Simulation summary

interstitial F at the Σ5 (310)[001] symmetric tilt grain boundary in rock-salt TiN, 1 solute atom per 0.57 nm²; PBEsol (remark: not checked against measurements); free-surface minus interface segregation energy per solute atom (Rice-Wang, negative = embrittling), with the most stable site on either fracture surface -2.49 eV
B at the coincidence interface of Cu(111) with cubic (3C) SiC(111) terminated by Si, one solute per 0.72 nm² of interface, lattice-matched at 13:9 surface cells with a 13.9° twist, mismatch strain of -1.4% and -1.4% taken up by SiC; r²SCAN (remark: this method missed its lab check; an idealized interface, with no sites tried inside the SiC; the conductor would break within itself first); Rice-Wang ΔW<sub>sep</sub> per solute, solute retained on the cleaved Cu surface (< 0 embrittling) 0.66 eV; W<sub>sep</sub>(segregated) − W<sub>sep</sub>(clean), solute on the Cu free surface 0.15 J m⁻²
Ti at the Σ11 (332)[1-10] symmetric tilt grain boundary in fcc Al, one solute atom per 1.12 nm²; RPBE (remark: only its sign in r2SCAN was checked against measurements; may depend on the cell's size); free-surface minus interface segregation energy per solute atom (Rice-Wang, negative = embrittling), with the most stable site on either fracture surface 0.16 eV
substitutional Si on a Cu site at the metastable Al-terminated θ-CuAl<sub>2</sub>(001)/N-terminated WC-type TaN(0001) coincidence interface, one solute per 1.08 nm² of interface, lattice-matched at 3:15 surface cells with a 15° twist, mismatch strain of 0.1% and -3.7% taken up by TaN; RPBE (remark: the same calculation in r2SCAN missed its lab check; an idealized interface, with no sites tried inside the TaN; the clean interface may be only metastable; a lower structure may exist; the fracture surfaces are metastable; a lower, rearranged form isn't counted; may depend strongly on the coverage; the conductor would break within itself first); ΔW<sub>sep</sub> per solute atom (Rice-Wang), solute on the CuAl<sub>2</sub> fracture surface, negative for embrittlement 0.54 eV
Mn substituting for Si at the coincidence interface of tetragonal MoSi2(110) with Si-terminated 3C-SiC(111), one solute atom per 0.71 nm², matched at 4:9 surface cells, rotated by 0.1°, SiC strained by -2% and -2.3%; PBEsol (remark: the same calculation in r2SCAN missed its lab check; an idealized interface, with no sites tried inside the SiC; includes a transfer of charge that parted faces wouldn't have); ΔW<sub>sep</sub> per solute atom (Rice-Wang), solute on the SiC fracture surface, negative for embrittlement 1.02 eV
Pd at the Σ17 (530)[001] symmetric tilt boundary in bcc Mo, 1 solute atom per 0.87 nm²; RPBE (remark: only its sign in r2SCAN was checked against measurements); free-surface minus interface segregation energy per solute atom (Rice-Wang, negative = embrittling), with the most stable site on either fracture surface -0.88 eV
Cu_Ni substitutional defect at the coincidence interface of NiSi<sub>2</sub>(111) terminated by Si and TiN(111) terminated by Ti, one solute per 0.88 nm² of interface, lattice-matched at 7:12 surface cells with a 10.9° twist, mismatch strain of -2.8% and -2.8% taken up by TiN; PBEsol (remark: the same calculation in r2SCAN missed its lab check; an idealized interface, with no sites tried inside the TiN; the conductor would break within itself first); ΔW<sub>sep</sub> per solute atom (Rice-Wang), solute on the NiSi<sub>2</sub> fracture surface, negative for embrittlement 0.26 eV
H at the coincidence-site interface formed by joining Cu(111) to W(110), 1.11 nm² of interface per solute atom, supercell with 10:8 surface cells, rotation angle 5.3°, in-plane strains in W of -0.3% and -2.3%; RPBE (remark: the same calculation in r2SCAN missed its lab check; an idealized interface, with no sites tried inside the W; the conductor would break within itself first); Rice-Wang ΔW<sub>sep</sub> per solute, solute retained on the cleaved W surface (< 0 embrittling) -0.80 eV